Simulation summary

Fe3NiB2 in Fmm2 by r²SCAN => plasma energy 4.08 eV, Fermi-surface rms average of vF 4.02 ×10⁵ m/s, product of resistivity and mean free path 14.1 ×10⁻¹⁶ Ω m², smallest principal plasma frequency 4.02 eV, maximum Drude plasma frequency 4.17 eV, ρ × λ (best axis) 13.1 ×10⁻¹⁶ Ω m²
Al₂NiY in Cmcm by r²SCAN => volume 18 Å³ per atom
ferroelectric Nb₂Bi₂SrO₉ by r²SCAN => mean atoms-in-molecules (AIM) basin volume for Sr 15.2 Å³, mean atoms-in-molecules (AIM) basin volume for Bi 19.6 Å³, mean atoms-in-molecules (AIM) basin volume for Nb 9.1 Å³, mean atoms-in-molecules (AIM) basin volume for O 13.6 Å³
BaCaSi in P4/nmm by r²SCAN => CBM effective mass 0.18 m_0
Eu₃P₃N₇ in P2/c by r²SCAN => hole effective mass along [100] 13 m_0
CdHgTe₂ in P3m1 by r2SCAN+rVV10 => mn* parallel to the (001) plane 0.032 m_0, electron effective mass along c 0.043 m_0
InZr₂Hf₃ in Cmmm by r²SCAN => mean atoms-in-molecules (AIM) basin volume for Hf 22.3 Å³, mean atoms-in-molecules (AIM) basin volume for Zr 19.7 Å³, mean atoms-in-molecules (AIM) basin volume for In 27.5 Å³
Co₂PoO₃Cl₂ in P2₁/m by r2SCAN+U+rVV10 => electron effective mass m* (in-plane) 6.7 m_0, electron density-of-states effective mass 9.5 m_0, effective density of states in the conduction band at 300 K 7.3e+20 cm⁻³, E(next same-spin CB) − E(lowest CB) 0.00 eV, valence-band hole effective mass 2.9 m_0, in-plane hole effective mass m*h,∥ 2.4 m_0